Simulation summary

the noncentrosymmetric orthorhombic Pca2₁ polymorph of HfO2 ((011) film, -2% biaxial strain, homogeneous switching via Pbcm with O crossing the cation planes) was studied in LDA (remark: not checked against measurements), where its spontaneous polarization (half the charge switched along c) equals 66.2 μC/cm².